Calculated properties

the gas-phase reaction SiMe2(NH2)2 → SiMe2(NH2) + NH2 was studied in PBE0-D3(BJ), where its initial-state Si-N bond length for the ligand that is lost equals 1.721 Å, its sum of Wiberg-Mayer bond orders to the leaving ligand equals 0.87, its k_rel (relaxed force constant) of the bond undergoing dissociation equals 386 N/m, its atoms-in-molecules (AIM) charge on the leaving ligand in the reactant equals -0.79 e and its electronic dissociation energy to unrelaxed fragments equals 467 kJ/mol.
the gas-phase reaction SiH2(NH2Me) → SiH2 + MeNH2 was studied in PBE0-D3(BJ), where its initial-state Si-N bond length for the ligand that is lost equals 2.013 Å, its sum of Wiberg-Mayer bond orders to the leaving ligand equals 0.57, its k_rel (relaxed force constant) of the bond undergoing dissociation equals 127 N/m, its atoms-in-molecules (AIM) charge on the leaving ligand in the reactant equals 0.03 e and its electronic dissociation energy to unrelaxed fragments equals 157 kJ/mol.